formula, space group, system, functional, remark, result
rutile WO2, P42/mnm, -, PBEsol, -, density of states within about 0.2 eV of the Fermi level 0.297 states/eV per atom
LaYSi, I4/mmm, -, optB88-vdW, -, density of states within about 0.2 eV of the Fermi level 1.279 states/eV per atom
Fe2Co2Ni, C2/m, "(001) face, 5.5-Å-thick slab", PBE, -, density of states within about 0.2 eV of the Fermi level 1.410 states/eV per atom; spin polarisation near the Fermi level -76.71 %; largest spin moment on one atom 2.870 μB
Nb2CoCuSn2, P3m1, -, PBE, -, density of states within about 0.2 eV of the Fermi level 0.814 states/eV per atom
Sr2CuO2I2, I4/mmm, "sheet, 2 ML", PBE+D3(BJ), doubtful, density of states within about 0.2 eV of the Fermi level 0.141 states/eV per atom
TiIrSi2, -, "(100) film, about 8 Å thick (on the ordered crystal's own axes), with Pt for the outermost Ir", PBEsol, -, density of states within about 0.2 eV of the Fermi level 0.580 states/eV per atom
Co2Pd, P-3m1, "(11-20) face, 6.4-Å-thick slab", LDA, -, density of states within about 0.2 eV of the Fermi level 1.033 states/eV per atom; spin polarisation near the Fermi level -61.73 %; largest spin moment on one atom 1.907 μB
TaSi3C4, P3m1, -, RPBE, -, density of states within about 0.2 eV of the Fermi level 0.294 states/eV per atom
AgO (silver(II) oxide), P42/mmc, "(101) face, 11.1-Å-thick slab", PBE, -, density of states within about 0.2 eV of the Fermi level 0.501 states/eV per atom
TiW2, Cmmm, "(010) face, 13.5-Å-thick slab", r2SCAN, -, density of states within about 0.2 eV of the Fermi level 0.986 states/eV per atom
tetragonal tungsten disilicide, I4/mmm, "(001) face, 3.9-Å-thick slab", revPBE, -, density of states within about 0.2 eV of the Fermi level 1.033 states/eV per atom
cubic titanium carbide, -, "(001) face, 4.3-Å-thick slab", LDA, -, density of states within about 0.2 eV of the Fermi level 0.220 states/eV per atom
AuSn, -, "(10-10) film, ~8 Å thick, outermost Sn replaced by Ag", PBE, -, density of states within about 0.2 eV of the Fermi level 0.411 states/eV per atom
Pd2Au3, -, "(100) film, parent-cubic {211} orientation, with a thickness of about 8 Å", PBEsol, doubtful, density of states within about 0.2 eV of the Fermi level 0.566 states/eV per atom
YCl (yttrium monochloride), R-3m, "sheet, layer count 1", r2SCAN+rVV10, -, density of states within about 0.2 eV of the Fermi level 1.616 states/eV per atom
BaPtSi3, I4mm, -, r2SCAN, -, density of states within about 0.2 eV of the Fermi level 0.317 states/eV per atom